Calculated properties

Calculations on triclinic CrZr7(P2O7)8 in #2 with PBEsol yield a calculated lowest direct bandgap of 0.15 eV.
Calculations on In32Te31SeS16 in Cm with HSEsol yield a calculated Eg (with SOC) of 1.62 eV, a density ρ of 5.31 g cm⁻³ and an energy above the convex hull of competing phases of 39 meV atom⁻¹.